We ran DFT (r2SCAN) on IrFe₃P₈ (space group P2/m, No. 10) and found that its net spin moment (with spin-orbit coupling) is 0.92 μB per formula unit.